First-principles data

When gaseous V(NtBu)I3⁻ (doublet, anion of: (tert-butylimido)triiodovanadium) is calculated with ωB97X-D3(BJ), the V–N interatomic distance is 1.601 Å, the V–I distance (center to ligand) is 2.611 Å, the minimum bond angle θ(I–V–I) is 106 °, the widest angle at vanadium between two V–I bonds is 121 °, the smallest iodine–vanadium–nitrogen angle is 100 ° and the widest angle at vanadium between V–I and V–N bonds is 111 °. When gaseous V(NtBu)Br3⁺ (doublet, cation of: tribromo(tert-butylimido)vanadium) is calculated with ωB97X-D3(BJ), the V–N interatomic distance is 1.657 Å, the center-to-ligand d_min(V–Br) is 2.227 Å, the largest V–Br separation between centre and ligand is 2.232 Å, the minimum bond angle θ(Br–V–Br) is 111 °, the widest angle at vanadium between two V–Br bonds is 116 ° and the smallest bromine–vanadium–nitrogen angle is 99 °.